Calculated properties

Within PET-OMat-S (machine-learned potential), hexagonal Ga5NiLa3 [P-62m] is found to have a shear modulus (Hill average) of 25.93 GPa, a Young's modulus (Hill average) of 68.24 GPa, an elastic constant C11 of 76.94 GPa, an elastic constant C12 of 47.69 GPa, an elastic constant C13 of 52.95 GPa and an elastic constant C33 of 103.0 GPa.
KLaSn2O6 [P4/mmm] was studied in HSE06@PBE, where its theoretical band gap equals 3.1 eV.
monoclinic Al2Ge2O7 [C2/c] was studied in sX-LDA, where its theoretical band gap equals 5.4 eV.
Within evGW0@r2SCAN, tetragonal Ga3K2 [I4/mmm] is found to have a theoretical smallest direct gap of 0.863 eV.
cubic Ni2GeS4 [Fd-3m] was studied in GGA-PBEsol, where its volume equals 16 Å³ per atom.
monoclinic Pt5Rh2 [C2/m] (uniaxial strain ε = +2% along [100]) was studied in PET-OMAD-S (machine-learned potential), where its volume equals 15 Å³ per atom.
Within r2SCAN+D3(BJ), monoclinic Pt2HfSe4Te2 [Cm] ((001) in-plane biaxial strain of +2%) is found to have a theoretical band gap of 0.0 eV.
orthorhombic InTi3 [Cmcm] was studied in DFT-LDA, where its volume equals 17 Å³ per atom.
Within vdW-DF2, orthorhombic Pt3Pd2Co4Fe [Pmm2] is found to have a net magnetic moment of 1.2 μB per atom.
Sn2BiScSe2S3 [Cm] (+2.4% biaxial strain in the (001) plane) was studied in HSE06 hybrid DFT, where its longest distance from Sc to its first shell of neighbours equals 2.942 Å.
Within B1WC, trigonal AgRuF6 [P-31c] (at p = 20 GPa) is found to have a net magnetic moment of 0.4 μB per atom.
monoclinic C2As2F12N2Te4 [P21/c] was studied in HSE06+D3(BJ), where its theoretical smallest direct gap equals 2.095 eV.
Within HSE06 hybrid DFT, Ca2BiInS5 [Cmc21] (at 6 GPa) is found to have a theoretical smallest direct gap of 2.790 eV.
Within DFT-LDA, monoclinic C3H9ClSi [P21/m] is found to have a theoretical smallest direct gap of 5.496 eV.
Within GGA-PBEsol, orthorhombic SmBaGe2 [Cmcm] is found to have a formation energy of -0.7 eV per atom.
SeO2 [P42/mbc] (at 3 GPa) was studied in r2SCAN+D3(BJ), where its onset of strong absorption (10 per μm) equals 4.322 eV, its reflectance at 589 nm equals 14.27 %, its refractive index at 589 nm equals 2.214, its extinction coefficient at 589 nm equals 0.000, its refractive index at 193 nm equals 2.093 and its extinction coefficient at 193 nm equals 1.388. In experiments on SeO2 (P42/mbc) at ambient pressure, the refractive index is 1.76 (at 589 nm).
Ca4H6BrCl [C2/m] (-1.5% uniaxial strain along [010]) was studied in GGA-PBEsol (remark: doubtful), where its mean electron effective mass equals 0.57 electron masses.
L10 FeNi [P4/mmm] was studied in TPSS, where its net magnetic moment equals 1.6 μB per atom. Experimentally, Fe0.5Ni0.5 (alloy, Fm-3m) has a saturation moment per atom of 1.56 μB (single crystal, 300 K, disordered, volume magnetization).
Within HSE06 hybrid DFT, wadsleyite (magnesium orthosilicate) is found to have a theoretical smallest direct gap of 6.646 eV. As measured, Mg2SiO4 (forsterite, Pnma) has a band gap of 8.8 eV (298 K, approximate value).
Within MACE-MPA-0 (machine-learned potential), trigonal SnMg2Te3 [P-3m1] is found to have a volume of 29 Å³ per atom.
Within GAM, Pt3AgGa2 [P4/mmm] (remark: doubtful: it relaxed to a cell whose proportions differ from the given one's by over 8%) is found to have a density of states within about 0.2 eV of the Fermi level of 0.372 states/eV per atom.
Within GGA-PBEsol, tetragonal manganese distannide [P4/mmm] (remark: not the ground state) is found to have a density of states within about 0.2 eV of the Fermi level of 0.696 states/eV per atom, a mean Fermi velocity of 5.086 10⁵ m/s, a spin polarisation near the Fermi level of -8.91 %, a shear modulus (Hill average) of 24.76 GPa, a Young's modulus (Hill average) of 65.41 GPa and an elastic constant C11 of 104.8 GPa.
Cu2CdSnTe4 [I-42m] (+1.2% biaxial strain in the (110) plane) was studied in HSE06 hybrid DFT, where its theoretical smallest direct gap equals 0.556 eV.
rutile tin dioxide was studied in HSEsol, where its theoretical band gap equals 2.8 eV. As measured, it has a band gap of 3.6 eV (n-type).
tetragonal CuKCsBrCl6 [P4/nmm] was studied in r2SCAN meta-GGA, where its formation energy equals -1.2 eV per atom.
tetragonal lithium gallium selenide [I-42d] was studied in r2SCAN meta-GGA, where its hole mass (harmonic mean over directions) equals 0.491 m_e.
Within GGA-PBEsol, triclinic CdMgGe2P3As [P1] is found to have an onset of strong absorption (10 per μm) of 1.802 eV, a reflectance at 589 nm of 44.22 %, a refractive index at 589 nm of 4.461, an extinction coefficient at 589 nm of 1.473, a refractive index at 193 nm of 1.395 and an extinction coefficient at 193 nm of 2.449.
Within HSE06 hybrid DFT, monoclinic Zn3Hg2Se3Te2 [Cm] is found to have a formation energy of -0.5 eV per atom.
Sb2STe2 [Cm] was studied in DFT-LDA (remark: doubtful: it includes the strain energy of another functional's geometry), where its formation energy equals -0.1 eV per atom.
Within HSE06 hybrid DFT, rhombohedral Zn5Sn2S7 [R3m] is found to have a theoretical smallest direct gap of 0.834 eV.
cubic TiHfPb2O6 [Fm-3m] was studied in DFT-LDA, where its volume equals 13 Å³ per atom.
Within MACE-MPA-0 (machine-learned potential), rhombohedral SnIn2ZnO6 [R3] is found to have a shear modulus (Hill average) of 53.51 GPa, a Young's modulus (Hill average) of 142.4 GPa, an elastic constant C11 of 248.4 GPa, an elastic constant C12 of 126.0 GPa, an elastic constant C13 of 85.32 GPa and an elastic constant C33 of 191.3 GPa.